Simulation summary

When rhombohedral CdSnPSb (R3m, rhombohedral) is calculated with GGA-PBEsol, the heat of formation is 0.12 eV atom⁻¹.

When tetragonal YTi2NbO8 (I-4, tetragonal) is calculated with MACE-MPA-0 (machine-learned potential), the heat of formation is -3.13 eV atom⁻¹.

When trigonal Ga3AlSb4 (P3m1, trigonal) is calculated with GGA-PBEsol, the heat of formation is -0.11 eV atom⁻¹.

We ran WC on monoclinic IrPtNi2Si4 (Pm, monoclinic) (remark: doubtful: it includes the strain energy of another functional's geometry) and found that its heat of formation is -0.64 eV atom⁻¹.

We ran SCAN on orthorhombic HfTiW2Si4 (Pmm2, orthorhombic) (remark: doubtful: it includes the strain energy of another functional's geometry) and found that its heat of formation is -0.17 eV atom⁻¹.

We ran optB88-vdW on monoclinic W2Mo2SeTe7 (Pm, monoclinic) (remark: doubtful: it includes the strain energy of another functional's geometry) and found that its heat of formation is -0.12 eV atom⁻¹.

When tetragonal InScPCl (P4mm, tetragonal) is calculated with MACE-MPA-0 (machine-learned potential) (remark: doubtful: it includes the strain energy of another functional's geometry), the heat of formation is -0.80 eV atom⁻¹.

When Mg2Zn3O5 (I-4m2) is calculated with vdW-DF-cx, the heat of formation is -2.15 eV atom⁻¹.

When cubic CrVF6Cl2 (Fm-3m, cubic) is calculated with GGA-PBE, the heat of formation is -1.70 eV atom⁻¹.

When tetragonal InBAs2 (P-4m2, tetragonal) is calculated with GGA-PBEsol, the heat of formation is 0.20 eV atom⁻¹.

When monoclinic Ta2W2CN3 (Cm, monoclinic) is calculated with LAK (remark: doubtful: it includes the strain energy of another functional's geometry), the heat of formation is -0.28 eV atom⁻¹.

When ZrHfN2 (P4/mmm) is calculated with MS2, the heat of formation is -1.86 eV atom⁻¹.

We ran DFT-LDA on rhombohedral AgAlTe2 (R3m, rhombohedral) and found that its heat of formation is -0.03 eV atom⁻¹.

When PbSi2C2Sn (P3m1) is calculated with PET-MAD-S 1.6 (machine-learned potential), the heat of formation is 0.07 eV atom⁻¹.

When orthorhombic VMnB4 (Pmmm, orthorhombic) is calculated with MACE-MPA-0 (machine-learned potential), the heat of formation is -0.53 eV atom⁻¹.

When HfZr2TiO8 (P-4m2) is calculated with PW91 (remark: doubtful: it includes the strain energy of another functional's geometry), the heat of formation is -3.32 eV atom⁻¹.

When hexagonal Ti7V (P-6m2, hexagonal) is calculated with GGA-PBE, the heat of formation is 0.06 eV atom⁻¹.

When Hf2TiSiO8 (I-4m2) is calculated with RPBE (remark: doubtful: it includes the strain energy of another functional's geometry), the heat of formation is -2.92 eV atom⁻¹.

When PbZnSSe (P3m1) is calculated with LAK, the heat of formation is -0.72 eV atom⁻¹.

When trigonal InGaAlP3 (P3m1, trigonal) is calculated with r²SCAN, the heat of formation is -0.52 eV atom⁻¹.

When trigonal Ti2Nb4C3 (P-3m1, trigonal) is calculated with GGA-PBE, the heat of formation is -0.58 eV atom⁻¹.

When orthorhombic TaVSi4 (C222, orthorhombic) is calculated with GGA-PBE (remark: doubtful: it includes the strain energy of another functional's geometry), the heat of formation is -0.44 eV atom⁻¹.

When CdZnSe2 (P-4m2) is calculated with GGA-PBE, the heat of formation is -0.65 eV atom⁻¹.

We ran GGA-PBEsol on monoclinic Ta4CoNi3Si4 (Pm, monoclinic) (remark: doubtful: it includes the strain energy of another functional's geometry) and found that its heat of formation is -0.74 eV atom⁻¹.

When hexagonal In2Ga (P-62m, hexagonal) is calculated with GGA-PBE (remark: doubtful: it includes the strain energy of another functional's geometry), the heat of formation is 0.03 eV atom⁻¹.

When orthorhombic Pd2Ge (Pnma, orthorhombic) is calculated with GGA-PBE, the heat of formation is -0.52 eV atom⁻¹.

We ran PBE+U on orthorhombic Ag2Mn2Si2O7 (Ama2, orthorhombic) and found that its heat of formation is -2.17 eV atom⁻¹.

We ran PET-OMat-S (machine-learned potential) on rhombohedral SrCu2Ga (R-3m, rhombohedral) and found that its heat of formation is -0.26 eV atom⁻¹.

When TiZrO4 (R-3m) is calculated with PW91 (remark: doubtful: it includes the strain energy of another functional's geometry), the heat of formation is -3.09 eV atom⁻¹. Experimentally, TiZrO4 (Pbcn) has a formation enthalpy of -2024.1 kJ/mol (298 K).

We ran r²SCAN on TaTi3Si3Ge (Pm) and found that its heat of formation is -0.67 eV atom⁻¹.

We ran r²SCAN on hexagonal HfSiC2 (P63mc, hexagonal) (remark: doubtful: it includes the strain energy of another functional's geometry) and found that its heat of formation is -0.17 eV atom⁻¹.

We ran PET-OMAD-S (machine-learned potential) on tetragonal Cs3BrI2 (P4/mmm, tetragonal) and found that its heat of formation is -1.73 eV atom⁻¹.